Simulation summary

HSE06 predicts that Zn(N3)2 (space group C2, monoclinic) has a computed E_g^dir of 5.30 eV, a density of 2.36 g/cm3 and a ΔE vs. competing phases of 483 meV per atom. r2SCAN predicts that Dy2GeSe (space group C2/c) has an electrical resistivity at 300 K of 34.7 μΩ cm. Boltzmann equation in the hybrid HSE06 gives MgTi2Ge2O9 (space group C2/c, monoclinic) (temperature: 300) a κ_l,avg (HSE06, T = 300 K) of 7.2 W m⁻¹ K⁻¹, a lattice thermal conductivity along the least conductive direction at room temperature (BTE, HSE06) of 6.14 W m⁻¹ K⁻¹, a max-to-min anisotropy ratio of the phonon thermal conductivity at room temperature from HSE06 BTE calculations of 1.32, a phonon ⟨Γ/ω⟩ at room temperature (HSE06, BTE) of 2.13 % and a proportion of lattice thermal conductivity due to interband phonon tunnelling at room temperature (Boltzmann transport, HSE06) of 13.03 %. r²SCAN with the coupling to phonons gives Zn2GaAl2 (space group I4/mmm, tetragonal) (spin-orbit: if heavy) a Sommerfeld constant from r2SCAN with any spin-orbit coupling correction included of 5.89 mJ/(mol K²). the Bethe-Salpeter equation for an X-ray absorption spectrum (on r²SCAN's bands) gives beta-SO3 (element: S) a S K-edge XANES first-peak cross section (BSE) of 0.73 Mb. r²SCAN's bands fitted to HSE06's (with spin-orbit coupling) predicts that 2H-MoTe2 (space group P6_3/mmc, hexagonal) (temperature: 600, bands: hse06, carriers: holes, doping: 19) has an E_g of the adopted band structure in HSE06 with spin-orbit interaction of 1.05 eV. r²SCAN+rVV10 predicts that InBi3 (space group P4/nmm) has a net magnetization of 0.00 μB per atom. r2SCAN predicts that NiSc6N4 (space group I4/mmm, tetragonal) has an electrical resistivity at 300 K of 20.9 μΩ cm.